Simulation summary

Task: estimate the r²SCAN linear response, Monte Carlo result for MgCo in Fd$\bar{3}$m, No. 227 (transition: Curie).
Answer: Curie temperature by linear response 763 K

When CaFe12O19 (P63/mmc) is measured, the Curie temperature is 445 °C (M-type hexagonal ferrite (magnetoplumbite)).
Q: What does r²SCAN linear response, Monte Carlo give for CaFe12O19 in P63/mmc?
A: The Curie temperature by linear response is 756 K.

Q: What does r²SCAN linear response, Monte Carlo give for AgFe$_5$O$_8$ in P4$_3$32, No. 212?
A: The Curie temperature by linear response is 899 K.

Experimentally, Co2MnSi (Fm-3m) has a Curie temperature of 985 K (bulk).
Q: What does r²SCAN linear response, Monte Carlo give for L21 Co$_2$MnSi (transition: Curie)?
A: The Curie temperature by linear response is 1221 K.